{"compound": "Zr6AlSn", "space_group": "Pm-3", "system": "Zn_Al center, 1 in 4", "method": "r²SCAN", "substitution energy [eV]": 0.62}
{"compound": "beta-Si3N4", "space_group": "P63/m", "system": "Ge substituting for N (site 2 of 2), 1 in 16", "method": "PBE+D3(BJ)", "remark": "doubtful: it includes the strain energy of another functional's geometry", "substitution energy [eV]": 7.57}
{"compound": "ordered Ge0.25Si0.75O2", "space_group": "Cmmm", "system": "Ga_Si center (site 2 of 2), 1 in 6", "method": "r²SCAN", "substitution energy [eV]": 4.57}
{"compound": "NaMgAs", "space_group": "P4/nmm", "system": "S substituting for As, 1 in 8", "method": "GGA-PBEsol", "remark": "doubtful: it includes the strain energy of another functional's geometry", "substitution energy [eV]": -0.31}
{"compound": "NiSi3P4", "space_group": "I-42m", "system": "In substituting for Si (site 2 of 2), 1 in 12", "method": "r²SCAN", "substitution energy [eV]": 0.57}
{"compound": "elemental silicon", "space_group": "P-1", "system": "Sn_Si center (site 2 of 4), 1 in 32", "method": "SCAN", "remark": "doubtful: it includes the strain energy of another functional's geometry", "substitution energy [eV]": 0.45}
{"compound": "ordered Ga0.25Al0.75As", "space_group": "P-3m1", "system": "Ge_Al center (site 2 of 2), 1 in 12", "method": "GGA-PBEsol", "substitution energy [eV]": 0.85}
{"compound": "Ga2AlAs2Sb", "space_group": "Pmn2_1", "system": "P_Sb center, 1 in 4", "method": "PBE+D3(BJ)", "remark": "doubtful: it includes the strain energy of another functional's geometry", "substitution energy [eV]": -0.59}